{"formula": "Ca4Au", "sg": "Fdd2", "case": "197Au Mössbauer spectrum", "xc": "r2SCAN", "quadrupole splitting (Au) [mm/s]": 0.34, "field gradient Vzz (Au) [×10²¹ V/m²]": 3.18, "field gradient's asymmetry (Au)": 0.19}
{"formula": "CuPt2Pd", "sg": "P4/mmm", "xc": "r2SCAN", "universal anisotropy index": 1.1}
{"formula": "IrRu3Zr4", "sg": "Pmmm", "xc": "r2SCAN", "field gradient Vzz (Ir) [×10²¹ V/m²]": 6.81, "field gradient's asymmetry (Ir)": 0.15, "quadrupole coupling size (Ir) [MHz]": 134, "highest NQR line (Ir) [MHz]": 67.4}
{"formula": "AlPtIrMn", "sg": "I-4m2", "case": "iridium-193 Mössbauer spectra", "xc": "r2SCAN", "quadrupole splitting (Ir) [mm/s]": 2.44, "field gradient Vzz (Ir) [×10²¹ V/m²]": 15.8, "field gradient's asymmetry (Ir)": 0.00}
{"formula": "A-site-ordered perovskite YCu3Mn4O12", "sg": "Im-3", "xc": "r2SCAN", "Curie temperature [K]": 304, "mean field temperature [K]": 345, "Curie Weiss temperature [K]": 345, "magnon bandwidth [meV]": 89, "spin wave stiffness [meV Å²]": 337, "exchange stiffness [pJ/m]": 7.1, "experiment": "Curie temperature 394 K (CaCu3Mn4O12 type)"}
{"formula": "In2Pd3Ce", "sg": "Pnma", "xc": "r2SCAN", "mean Bader basin volume (Ce) [Å³]": 20.3, "mean Bader basin volume (Pd) [Å³]": 20.3, "mean Bader basin volume (In) [Å³]": 18.9}
{"formula": "Ga2PdNi5", "sg": "Pbam", "xc": "r2SCAN + SOC", "magnetic anisotropy constant [MJ/m³]": 0.014, "magnetic anisotropy energy [meV per magnetic atom]": 0.0016}
{"formula": "Co3Sc2Si", "sg": "P6_3/mmc", "xc": "r2SCAN + SOC", "magnetic anisotropy constant [MJ/m³]": -0.049, "magnetic anisotropy energy [meV per magnetic atom]": -0.0085}
{"formula": "Ag3IrSc4", "sg": "P4/mmm", "case": "iridium-193 Mössbauer spectra", "xc": "r2SCAN", "quadrupole splitting (Ir) [mm/s]": -0.52, "field gradient Vzz (Ir) [×10²¹ V/m²]": -3.35, "field gradient's asymmetry (Ir)": 0.00}
{"formula": "Pt6IrCo5", "sg": "Immm", "case": "iridium-193 Mössbauer spectra", "xc": "r2SCAN", "quadrupole splitting (Ir) [mm/s]": 0.90, "field gradient Vzz (Ir) [×10²¹ V/m²]": 5.61, "field gradient's asymmetry (Ir)": 0.49}
{"formula": "Y3Cu3Sb4", "sg": "I-43d", "xc": "GW (G₀W₀@r2SCAN)", "calculated band gap [eV]": 0.66}
{"formula": "VTaO4", "sg": "I4_1md", "xc": "GW (G₀W₀@r2SCAN)", "calculated least direct gap [eV]": 1.24, "calculated band gap with spin-orbit coupling [eV]": 1.15}
{"formula": "Ir2ZnBa3O9", "sg": "P6_3/mmc", "xc": "r2SCAN", "calculated band gap with spin-orbit coupling [eV]": 0.06}
{"formula": "chalcopyrite CuBS2", "case": "neutral boron vacancy (V_B), B-rich growth conditions", "xc": "r2SCAN", "remark": "ends as Cu on B's site, 4.5 Å from a vacancy of Cu", "defect formation energy [eV]": 1.47}
{"formula": "fcc Pt (111) covered by tetragonal TaP (001)", "xc": "r2SCAN+rVV10", "remark": "the work of separation and contact potential missed their lab checks", "work of separation [J/m²]": 4.32}
{"formula": "ZnMgS2", "sg": "Pmn2_1", "xc": "r2SCAN", "hole polaron mass [m_e]": 1.7}